Simulation summary

At the rev-vdW-DF2 level, an ordered monolayer of the carboxylic acid C7H6O2 (R-COOH → RCOO* + H*, R = phenyl, H* on a surface anion) on bare (10-10)-oriented GaN surface (remark: not checked against measurements; a small difference, which magnifies errors) shows a grafting energy per additional molecule between grafting densities of 2.43 and 3.04 nm⁻² (negative = favourable) of -3.9 eV and a grafting energy per additional molecule between grafting densities of 3.04 and 4.06 nm⁻² (negative = favourable) of -2.5 eV. According to r2SCAN+rVV10//rev-vdW-DF2, Mo(C6H6)* → Mo* + C6H6* on the Mo(321) surface (remark: the same calculation in rev-vdW-DF2 missed its lab check; an adsorbate's ring lies on the surface, and has nearly left its metal) has an ETS − EIS, with the adsorbed reactant as initial state of 0.52 eV. At the r²SCAN level, vacancy-mediated Nb diffusion in ZrC (zirconium carbide) in Fm-3m, #225 (substitutional on the Zr site, paired with V_Zr) (remark: not checked against measurements) shows a binding energy of the solute–vacancy pair (positive values mean binding) of 0.25 eV. According to r2SCAN+rVV10, the reaction Zr(NMe2)4* → Zr(NMe2)4(g) at the added Zr atom (originally bonded to 6 F) on β-ZrF4(100) bearing one additional ZrF4 unit (1.54 nm² surface cell) (remark: not checked against measurements; a state may be metastable) has an E_des(etch product) of 3.00 eV. At the collision-limit rate theory on ωB97M-V//ωB97X-D3(BJ) level, the gas-phase ligand exchange Co(tmeda)Cl2 + Al(CH3)3 → Co(tmeda)(CH3)Cl + Al(CH3)2Cl (tmeda: tetramethylethylenediamine) (remark: not checked against measurements; no saddle was found, and the real rate may be far lower) shows a log10 per-collision reaction probability (upper bound, 100 °C, high-pressure limit) of -3.4, a log10 per-collision reaction probability (upper bound, 200 °C, high-pressure limit) of -2.5, a log10 per-collision reaction probability (upper bound, 300 °C, high-pressure limit) of -1.9 and a log10 per-collision reaction probability (upper bound, 400 °C, high-pressure limit) of -1.5. At the DD-PBE0 on HSE06 geometries level, the Sc(Mg)-V(Mg) associate in B1 magnesium oxide (charge +2, spin 3/2, about C2v symmetry, nucleus: Sc with 6 O at 2.05 to 2.17 Å, part of the defect, 3.57 Å from the atom with the most spin) shows a net spin within the atom's Voronoi cell of -0.002 electrons. According to RPA@r2SCAN on r2SCAN+rVV10 geometries, layered-hexagonal ZnS with zero layer buckling imposed (cell relaxed to zero stress) (remark: not checked against measurements) has a ΔE vs. wurtzite (B4) of 323.7 meV per formula unit. According to ωB97M-V//ωB97X-D3(BJ), the ligand swap between SiH2I2 and Si(CH3)3(N(CH3)2) in the gas phase, forming SiHI2N(CH3)2 + SiH(CH3)3 (remark: not checked against measurements) has a ΔrH(298 K) of -15.6 kJ mol⁻¹, a ΔrG(100 °C, 1 bar) of -15.1 kJ mol⁻¹, a ΔrG(200 °C, 1 bar) of -14.7 kJ mol⁻¹, a ΔrG(300 °C, 1 bar) of -14.3 kJ mol⁻¹ and a ΔrG(400 °C, 1 bar) of -13.8 kJ mol⁻¹.